When the reaction MoOFCl(g) + e⁻ → MoOF⁺(g) + Cl(g) + 2e⁻ is calculated with B2GP-PLYP-D3(BJ)//ωB97X-D3(BJ) (remark: not checked against measurements), the thermochemical threshold at 0 K is 12.78 eV.